First-principles data

Task: estimate the LAK ΔSCF on r2SCAN geometries result for a Zn atom (with a share of the trapped electrons; neighbours O at 1.95, 2.00 and 2.14 Å; nearest metal Zn at 2.48 Å; 3.54 Å from the defect) at interstitial H (charge -1; as a hydroxyl; nearest metals Zn at 2.3 Å, In at 2.4 Å, Zn at 2.4 Å, Zn at 2.5 Å and Zn at 2.8 Å) in amorphous InGaZnO4 (a-InGaZnO4) (remark: not checked against measurements; a learned potential made the glass; it may ionize in a larger cell; metals trap two of the electrons, and in HSE06 such forms are almost never as stable as charge +1; includes a lasting rearrangement of the glass; without the cell's charged background, about 0.2 eV higher per unit of positive charge).
Answer: core-level Zn 2p binding-energy shift (relative to its element's mean in the defect-free film) -0.72 eV

Task: estimate the r2SCAN ΔSCF result for a Zn atom (neighbours O at 1.94, 1.96, 2.11 and 2.18 Å; H at 1.78 Å; nearest metal Ga at 3.00 Å; 1.77 Å from the defect) at an O vacancy holding one H (charge +1; as H on metal; the missing O was bonded to 2 In, 1 Ga and 1 Zn; nearest metals Zn at 1.8 Å, In at 2.0 Å, In at 2.1 Å, Ga at 2.8 Å and Ga at 3.5 Å) in amorphous oxide with a metal composition of In:Ga:Zn = 3:1:2 (remark: not checked against measurements; a learned potential made the glass; without the cell's charged background, about 0.2 eV higher per unit of positive charge).
Answer: core-level Zn 2p binding-energy shift (relative to its element's mean in the defect-free film) 0.00 eV